Crystal, Space group, Method, Directionally averaged hole effective mass (harmonic mean) [m₀]
Mg2BeCd3Te6, P3m1, LDA, 0.252